Calculated properties

When In2La6N [Fm-3m, #225] is calculated with HSE, the average DOS within approximately ±0.2 eV of the Fermi level is 0.605 states/eV per atom.

When AlF6K2 [P-3m1, #164] is calculated with GGA-PBEsol, the average DOS within approximately ±0.2 eV of the Fermi level is 1.425 states/eV per atom.

We ran TM on NiGaSi2O6 [R3] and found that its average DOS within approximately ±0.2 eV of the Fermi level is 0.522 states/eV per atom, its electron spin polarization in an energy window around E_F is -94.38 % and its maximum local spin moment is 1.066 μB.

When Cu2LuMg [Amm2, #38] is calculated with HSE, the average DOS within approximately ±0.2 eV of the Fermi level is 0.476 states/eV per atom, the avg. Fermi velocity v_F is 5.983 10⁵ m/s and the relative energy vs. the Fm-3m polymorph is 27.41 meV/atom.

When AgF2 (silver difluoride) [Immm, #71] (under biaxial strain of +1.5% in the (010) plane) is calculated with r2SCAN+D3(BJ), the average DOS within approximately ±0.2 eV of the Fermi level is 0.500 states/eV per atom, the avg. Fermi velocity v_F is 2.304 10⁵ m/s and the ⟨σ_∥⟩ (tension positive) is 1.954 GPa.

When IrRh4 [I4/m] is calculated with HSE, the average DOS within approximately ±0.2 eV of the Fermi level is 0.923 states/eV per atom.

When rock-salt niobium(IV) carbide (under biaxial strain of +1.6% in the (110) plane) is calculated with MS-PBEl, the average DOS within approximately ±0.2 eV of the Fermi level is 0.362 states/eV per atom, the avg. Fermi velocity v_F is 8.167 10⁵ m/s, the total energy per atom referenced to zero strain is 10.84 meV/atom and the ⟨σ_∥⟩ (tension positive) is 9.793 GPa.

We ran WC on CuMoTi2 [Fm-3m, #225] and found that its average DOS within approximately ±0.2 eV of the Fermi level is 0.795 states/eV per atom and its avg. Fermi velocity v_F is 3.614 10⁵ m/s.

When AlCoNb4W2 [R-3m, #166] is calculated with GGA-PBEsol, the average DOS within approximately ±0.2 eV of the Fermi level is 0.683 states/eV per atom, the electron spin polarization in an energy window around E_F is 9.27 % and the maximum local spin moment is 1.115 μB.

We ran mBEEF on C2SnTa4Zn [P-6m2, #187] (in the unit cell of Ta4ZnGaC2) and found that its average DOS within approximately ±0.2 eV of the Fermi level is 0.502 states/eV per atom.

We ran GGA-PBEsol on CoIr2Ti4 [R-3m, #166] and found that its average DOS within approximately ±0.2 eV of the Fermi level is 0.876 states/eV per atom, its electron spin polarization in an energy window around E_F is 22.05 % and its maximum local spin moment is 0.456 μB.

We ran SCAN+rVV10 on NY3Zn [P4/mmm, #123] and found that its average DOS within approximately ±0.2 eV of the Fermi level is 0.902 states/eV per atom.

When Ni2PtSi [I-4m2, #119] (in the unit cell of PtNi2Ga) is calculated with MS-PBEl, the average DOS within approximately ±0.2 eV of the Fermi level is 0.767 states/eV per atom, the avg. Fermi velocity v_F is 3.334 10⁵ m/s and the maximum local spin moment is 0.001 μB.

When GaIr2Sc [Fm-3m, #225] is calculated with WC, the average DOS within approximately ±0.2 eV of the Fermi level is 0.108 states/eV per atom.

When Cu3Ti [Pm-3m, #221] is calculated with LDA, the average DOS within approximately ±0.2 eV of the Fermi level is 1.608 states/eV per atom, the avg. Fermi velocity v_F is 2.036 10⁵ m/s and the maximum local spin moment is 0.000 μB.

We ran TPSS on Fe2MgNb [Fm-3m, #225] and found that its average DOS within approximately ±0.2 eV of the Fermi level is 1.561 states/eV per atom, its avg. Fermi velocity v_F is 2.114 10⁵ m/s, its electron spin polarization in an energy window around E_F is -48.61 % and its maximum local spin moment is 1.957 μB.

When Ba2Cu3Se2Te2 [I4/mmm, #139] is calculated with GGA-PBEsol, the average DOS within approximately ±0.2 eV of the Fermi level is 0.157 states/eV per atom.

We ran GGA-PBEsol on MnFeRhGe [F-43m] (-2.4% biaxial strain in the (111) plane, other dimensions held) and found that its average DOS within approximately ±0.2 eV of the Fermi level is 0.587 states/eV per atom, its avg. Fermi velocity v_F is 1.840 10⁵ m/s, its electron spin polarization in an energy window around E_F is 91.90 %, its maximum local spin moment is 2.905 μB, its MAE (positive for easy axis) is -0.015 meV/atom and its magnetocrystalline anisotropy energy density (positive for an easy axis) is -0.204 MJ/m³.

We ran TM on AsSbSc [P4/nmm, #129] (remark: doubtful) and found that its average DOS within approximately ±0.2 eV of the Fermi level is 0.593 states/eV per atom.

When Au4Sb2Sr [R-3m, #166] is calculated with BEEF-vdW, the average DOS within approximately ±0.2 eV of the Fermi level is 0.228 states/eV per atom.

We ran r²SCAN on MoWGe4 [Cmmm] (at 12 GPa) and found that its average DOS within approximately ±0.2 eV of the Fermi level is 0.149 states/eV per atom.

When AuNi2Zn [P4/mmm, #123] (external pressure of 2.5 GPa) is calculated with GGA-PBEsol, the average DOS within approximately ±0.2 eV of the Fermi level is 0.956 states/eV per atom, the avg. Fermi velocity v_F is 2.713 10⁵ m/s, the electron spin polarization in an energy window around E_F is -40.04 % and the maximum local spin moment is 0.237 μB.

When BaSr2Li4 [Immm] is calculated with GGA-PBEsol, the average DOS within approximately ±0.2 eV of the Fermi level is 0.807 states/eV per atom.

We ran WC on MnTe (manganese(II) telluride) [P6_3/mmc, #194] (under biaxial strain of +2% in the (0001) plane) and found that its average DOS within approximately ±0.2 eV of the Fermi level is 0.392 states/eV per atom, its avg. Fermi velocity v_F is 2.883 10⁵ m/s and its maximum local spin moment is 3.873 μB. When unstrained MnTe (NiAs type, P63/mmc) is measured, the ordered moment is 5 μB (for Mn).